Computed values

* cubic W (space group Im-3m), N at a vacancy trap site, N adjacent to 5 W, relative to the vacancy-free host and N2 gas: r²SCAN (remark: not checked against measurements) dissolution energy neglecting zero-point vibrations 2.45 eV, ZPE-corrected solution energy 2.47 eV
* amorphous HfO2 with 6.7×10¹⁴ OH/cm², reaction O-HfCl3* + H2O → O-HfCl2(OH)* + HCl (co-reactant's ligand exchange; following O-H* + HfCl4 → O-HfCl3* + HCl; the grafted Hf is bonded to one O and one OH of the surface), periodic surface cell, 1.19 nm²: rev-vdW-DF2//r2SCAN+rVV10 (remark: not checked against measurements; one patch of a glass that a learned potential made) E_ads of the unreacted molecule (negative = bound) -0.80 eV, net reaction energy including product desorption, from separated reactants to separated products 0.36 eV, energy of reaction from isolated reactants to isolated products, at the best site identified -0.01 eV, energy of reaction from isolated reactants to adsorbed products, before any product desorbs -0.09 eV, energy cost of desorbing the gaseous product from the surface 0.45 eV
* gaseous HfI(NMe2), name: (dimethylamido)iodohafnium: r2SCAN-D4//ωB97X-D3(BJ) (remark: not checked against measurements) IE_v 6.62 eV, adiabatic IE 6.28 eV, adiabatic EA 0.76 eV
* amorphous Zr2Al2O7 network, reaction Zr-O + HF → Zr-F + H-O of one molecule with one Zr-O bond, at one typical 2.28 Å bond of the attacked ZrO8 unit, leaving-group O attached to 2 Al and 2 Zr, its other bonds at 99°, 102° and 135° to this one: r2SCAN on r2SCAN+rVV10 geometries (remark: the same calculation in r2SCAN+rVV10 missed its lab check on reaction energies; a learned potential made the glass; other bonds change too; the search is unsure in glasses with a metal; the molecule falls apart with no barrier; the attacked bond doesn't fully break) energy of reaction from the separated gas molecule and glass, negative when energetically favored 0.60 eV
* Al(CH3)Cl2/Mo(111) adsorption system: RPBE//rev-vdW-DF2 (remark: the same calculation in rev-vdW-DF2 missed its lab check on binding energies) adsorption free energy in the harmonic approximation at 200 °C and 10 Pa -1.06 eV, adsorption free energy in the harmonic approximation at 300 °C and 10 Pa -0.78 eV, adsorption free energy in the harmonic approximation at 400 °C and 10 Pa -0.50 eV
* hydroxylated rutile SnO2(110), with 4.7 terminal OH and 4.7 bridging OH per nm², inhibitor layer of butanethiol (bound by BuSH + OH* → C4H9S* + H2O), 1.29 nm² cell, 0.8 molecules per nm²: r2SCAN+rVV10 (remark: this layer may not form) van der Waals surface coverage 0.25, largest gap diameter 7.5 Å, mean h_top of the molecules, measured from the surface 4.0 Å
* low-density amorphous InGaZnO4 (4.75 g/cm³), In atom (bonded to 5 O at 2.10 to 2.21 Å), no defects, quench #4: r2SCAN with semicore states (remark: such values missed their lab check, which had only other elements; a learned potential made the glass) indium-115 quadrupolar coupling C_Q -211 MHz
* cubic ZnTe (space group F-43m), coherent twin boundary with (111) as the twin plane, rotational twin, free-electron concentration 10×10²⁰ cm⁻³: r²SCAN expansion normal to the fault plane -0.019 Å
* wurtzite AlN with Gd on 33.3% of the cation sites, (0001) film at +2% biaxial strain, one quasi-random Al32Gd16N48 cell: r²SCAN (remark: not checked against measurements) unit-cell dimension a 3.423 Å, c lattice parameter 5.146 Å
* amorphous Ga-Zn oxide (Ga:Zn = 5:1), O atom (neighbours Ga at 1.85 Å (which has 4 O), Ga at 1.86 Å (4 O), Ga at 1.92 Å (4 O); 2.78 Å from the defect) at an O vacancy holding one H (charge +1; as H on metal; the missing O was bonded to 2 Ga and 2 Zn; nearest metals Ga at 1.9 Å, Zn at 2.0 Å, Zn at 2.3 Å, Ga at 2.4 Å and Ga at 3.2 Å): LAK on r2SCAN geometries (remark: such values missed their lab check; a learned potential made the glass) ¹⁷O C_Q 5.57 MHz, asymmetry parameter η of the electric field gradient tensor 0.55
* HfO2 in the polar orthorhombic Pca2_1 structure with Y replacing 6.25% and Sc replacing 6.25% of the cations, charge-balanced by vacancies on 3.12% of the O sites, all stresses relaxed to zero, one SQS model Hf28Y2Sc2O62, homogeneous (not domain-wall) switching with polar and spacer layers swapped: HSE06 on r2SCAN+rVV10 geometries (remark: not checked against measurements) polarization reversal barrier 41.9 meV per formula unit
* 3-layer stack of MoSi2N4 in AbBcBbA BaAcAaB AbBcBbA stacking, stacking sequence read from the bottom up, capital letters denote anions: r2SCAN+rVV10 (remark: not checked against measurements) atom-averaged electrostatic potential of layer 2 minus that of layer 1 (counting from the bottom) 6.3 mV, transferred electron density Δn from layer 1 (lower) to layer 2 (upper) 0.00 ×10¹² cm⁻², atom-averaged electrostatic potential of layer 3 minus that of layer 2 (counting from the bottom) -6.3 mV, transferred electron density Δn from layer 2 (lower) to layer 3 (upper) 0.00 ×10¹² cm⁻²
* AlH3Cl/Ru(0001) adsorption system: rev-vdW-DF2 nearest-neighbour Al_ads–Ru_surf distance 2.54 Å, nearest-neighbour H_ads–Ru_surf distance 1.68 Å, intra-adsorbate Al–Cl bond length 2.11 Å, longest intra-adsorbate Al-H bond length 1.91 Å
* reaction Al(N(CH3)2)2(acac)* → Al(N(CH3)2)2* + acac* on Al-terminated RuAl(100), acac: acetylacetonate: harmonic transition-state theory on rev-vdW-DF2 (remark: this method missed its lab check on barriers) base-10 logarithm of the forward reaction rate constant in s⁻¹ at 200 °C -5.7, base-10 logarithm of the forward reaction rate constant in s⁻¹ at 300 °C -2.5, base-10 logarithm of the forward reaction rate constant in s⁻¹ at 400 °C -0.3, log10 of the reverse rate constant in s⁻¹ at 300 °C, per site at unit coverages 5.1, log10 of the probability of reaction per surface impingement from the gas at 300 °C 0.0
* bare Cu(111), reaction Ru(EtCp)2 → C14H17Ru* + H* (by C-H scission; Ru(EtCp)2 = bis(ethylcyclopentadienyl)ruthenium) at a full inhibitor layer of HCOOH (bound by HCOOH → CHO2* + ½ H2; 6.7 per nm²), less one molecule per cell,, 1.48 nm² cell: optB88-vdW//r2SCAN+rVV10 (remark: not checked against measurements) adsorbed-product state energy with respect to the isolated reactants 0.65 eV
* fluorinated α-Al2O3(0001), with 15.3 bridging F per nm², recoil ejection of AlF from the surface, kick along the outward normal to the group AlF as a whole with ligands that it shared with its neighbours, which has 3 Al-O, 2 Al-F and 1 F-Al bonds to the surface and whose Al lies 0.84 Å below the highest atom, 1.37 nm² cell at 0 K, one trajectory after a recoil of 7.416 eV: r2SCAN molecular dynamics (remark: may be off, as the trajectory didn't conserve energy well) vertical displacement of AlF at 154.67 fs 3.51 Å
* amorphous multicomponent oxide with In, Ga and Zn cations in a mole ratio of 1:1:4, In atom (with a share of the trapped electrons; neighbours O at 2.17, 2.19, 2.20 and 2.42 Å; nearest metal Ga at 3.16 Å; 1.92 Å from the defect) at an O vacancy (charge 0; the missing O was bonded to 1 In, 1 Ga and 1 Zn; nearest metals In at 1.9 Å, Zn at 2.0 Å, Ga at 2.0 Å, Zn at 3.2 Å and Zn at 3.3 Å): LAK ΔSCF on r2SCAN geometries (remark: not checked against measurements; a learned potential made the glass; it may ionize in a larger cell) indium 3d core-level binding energy minus its mean value in the film without defects -0.82 eV
* bare C54-TiSi2(001), surface Ti atom (bonded to H and 8 Si, and to C and Al of the adsorbate; 0.1 Å above the adsorbate-free surface's top heavy atom) beside intact adsorbed AlEt3, coverage 0.64 per nm²: r2SCAN on r2SCAN+rVV10 geometries (remark: the thin slab distorts; the surface is metastable, as it has a lower form) Ti Bader charge (ground state) 1.32 e, Q_Bader of Ti (final state, incl. core-hole charge) 0.91 e
* N on O's site in amorphous In-Ga-Zn oxide (In:Ga:Zn = 2:1:3), at an O site originally bonded to In at 2.05 Å, Zn at 2.16 Å, In at 2.28 Å, In at 2.29 Å: HSE (remark: a learned potential made the glass; not checked against measurements, and a related check on crystals missed; one site in one model) reaction energy for filling the oxygen vacancy with ½N2 (charge state 0 → -1, Fermi level at the CBM, negative if favorable) 1.20 eV, reaction energy for filling the oxygen vacancy with ½N2 (charge state +2 → -1, Fermi level at the CBM, negative if favorable) 1.82 eV
* borophosphosilicate glass with three B and two P to 14 Si (modelled as Si28B6P4O75), reaction Si-O + NH3 → Si-NH2 + H-O of one molecule with one Si-O bond, at one 1.66 Å bond picked for a low transition state, with the attacked Si bonded to 4 O, and the leaving O to 1 P and 1 Si at an angle of 123° to the bond: r2SCAN+rVV10 (remark: barely checked against measurements; the glass is a bond-switching model; other bonds change too; probably about 0.2 eV too low, to judge by coupled cluster on molecules) barrier height from the molecule's lowest-energy configuration adjacent to the bond 0.82 eV
* diamond (C), substitutional Fe (Fe_C), neutral point defects, number density 1·10²⁰ cm⁻³: r2SCAN + T-matrix and Boltzmann transport (remark: this method missed its lab check) ⟨τph-def⁻¹⟩ at 4 THz (mass difference only) 0.71 ns⁻¹, ⟨τph-def⁻¹⟩ at 6 THz (mass difference only) 5.3 ns⁻¹, ⟨τph-def⁻¹⟩ at 8 THz (mass difference only) 33 ns⁻¹, ⟨τph-def⁻¹⟩ at 12 THz (mass difference only) 370 ns⁻¹, ⟨τph-def⁻¹⟩ at 16 THz (mass difference only) 90 ns⁻¹, ⟨τph-def⁻¹⟩ at 24 THz (mass difference only) 74 ns⁻¹
* the reaction Rh(CH3C(O)CHC(CH2)O)(acac)2* → Rh(acac)2* + CH3C(O)CHC(CH2)O* on Rh(111) precovered with 15.9 Si per nm², 1.57 nm² cell, acac: acetylacetonate: RPBE//rev-vdW-DF2 (remark: the saddle has no imaginary mode on a rigid slab; the saddle is mainly another motion than the bond's breaking; it binds differently on the clean surface; the clean surface's cell may differ in width) coverage-induced shift of the transition-state energy from its clean-surface value, both relative to the gas phase -0.97 eV
* c-Si, Sn-Si pair (Sn_Si–Si_i), net magnetization 0 μB (q = +2), 1 μB (q = +1): r²SCAN (remark: one charge is never the lowest (negative U); from an extrapolated curve; such barriers missed their lab check, and real ones can be far lower) electron capture barrier Eb (classical, CCD, initial charge state q = +2) 0.04 eV, Marcus electron-capture barrier, q = +2 0.01 eV, Eb (Marcus), hole capture, q = +1 0.06 eV
* methylated amorphous SiO2 (a model of SiOCH), with 2.8 Si-CH3 and 1.4 OH per nm², MoO2Cl2 adsorbed on a full inhibitor layer of (dimethylamino)trimethylsilane (bound by SiMe3(NMe2) + H* → SiC3H9* + C2H7N; 0.7 per nm²), 1.45 nm² cell, gas at 10 Pa: transition-state theory on rev-vdW-DF2//r2SCAN+rVV10 (remark: not checked against measurements; one patch of a glass that a learned potential made; the slab may have a lower form; with estimated vibrations) log10 of the equilibrium fractional coverage by the intact molecule at 400 °C, ignoring reactions -10.2
* monoclinic Al8Mo3 (space group C2/m): r2SCAN + Boltzmann transport (remark: this method missed its lab check; it has a gap in HSE06, so may be no metal) xx component of the phonon-limited resistivity tensor at T = 373 K, a direction 214 micro-ohm cm, yy component of the phonon-limited resistivity tensor at T = 373 K, b direction 447 micro-ohm cm, ρzz at 373 K (phonon-limited) 210 micro-ohm cm, phonon-limited resistivity at 373 K, xz component -51.9 micro-ohm cm, direction-averaged phonon-limited resistivity at 373 K 245 micro-ohm cm
* amorphous In-Ga-Zn oxide (In:Ga:Zn = 1:3:2), Ga atom (bonded to 4 O; 3.17 Å from the defect) at an O vacancy holding one H (charge -1; as H on metal; the missing O was bonded to 2 In and 1 Ga; nearest metals Ga at 1.8 Å, In at 1.8 Å, In at 2.0 Å, Ga at 3.2 Å and Ga at 3.2 Å): HSE06 on r2SCAN geometries (remark: such values missed their lab check; a learned potential made the glass; it may ionize in a larger cell; metals trap two of the electrons, and in HSE06 such forms are almost never as stable as charge +1) gallium-71 quadrupolar coupling C_Q 26.6 MHz
* amorphous multicomponent oxide with In, Ga and Zn cations in a mole ratio of 1:2:1, Ga atom (neighbours O at 1.83, 1.87 and 1.91 Å; H at 1.53 Å; nearest metal Ga at 3.13 Å; 1.53 Å from the defect) at an O vacancy holding one H (charge -1; as H on metal; the missing O was bonded to 1 In, 2 Ga and 1 Zn; nearest metals Ga at 1.6 Å, In at 1.8 Å, Ga at 2.1 Å, Zn at 2.6 Å and Zn at 3.6 Å): r2SCAN ΔSCF (remark: not checked against measurements; a learned potential made the glass; metals trap two of the electrons, and in HSE06 such forms are almost never as stable as charge +1; without the cell's charged background, about 0.2 eV higher per unit of positive charge) gallium 2p core-level binding energy minus its mean value in the film without defects -0.60 eV
* loss of I⁻ from gaseous C2F3I⁻ to give C2F3, parent molecule: trifluoroiodoethylene: ωB97M-V//ωB97X-D3(BJ) (remark: not checked against measurements) dissociation energy D_0 0.92 eV
* reaction Cu(acac)2* → Cu(CH3C(O)CHC(CH2)O)(acac)* + H* on Al-terminated θ-CuAl2(001) precovered with 2.7 C2H5 per nm², 1.83 nm² cell, acac: acetylacetonate: optB88-vdW//rev-vdW-DF2 (remark: the same calculation in rev-vdW-DF2 missed its lab check on clean surfaces' barriers; the surface itself rearranges; a bond is so stretched that an adsorbate may be little more than its pieces; it may split as it lands) activation barrier relative to the adsorbed reactant 0.84 eV
* hydroxylated monoclinic ZrO2(-111), with 4.5 bridging OH per nm², carrying the product of MoCl5 → MoCl4* + Cl*, H2 adsorbed, simulation cell cross-section 1.33 nm²: r2SCAN+rVV10 (remark: not checked against measurements; the precursor's own reaction is doubtful; the reference surface relaxed to a lower form) molecular ΔE_ads (negative for binding) -0.12 eV
* V_O defect in the interface region of a-HfO2 on a-In2O3, at a depth of 5.3 Å in amorphous In2O3 from interface 2, 4-fold coordinated by In: TASK (remark: one site in one model; shallow levels aren't counted; the defect moves or rebonds away from this site; a lower structure may be missing) charge state stable throughout the band gap of amorphous In2O3 2 e
* amorphous multicomponent oxide with In, Ga and Zn cations in a mole ratio of 2:3:1, Ga atom (bonded to 4 O; to 5 O without the defect; 2.44 Å from the defect) at an O vacancy (charge +2; the missing O was bonded to 2 Ga and 1 Zn; nearest metals Zn at 1.6 Å, Ga at 2.4 Å, Ga at 2.7 Å, Zn at 3.5 Å and Ga at 3.5 Å): r²SCAN (remark: such values missed their lab check; a learned potential made the glass) gallium-71 quadrupolar coupling C_Q 22.4 MHz, asymmetry parameter η of the electric field gradient tensor 0.71